When Al3BN6Sc2 (P3m1, No. 156) is calculated with DFT (PBE), the lattice constant a is 3.192 Å, the lattice constant c is 15.28 Å, the density is 3.273 g/cm³ and the mean distance to the nearest neighbour is 1.848 Å.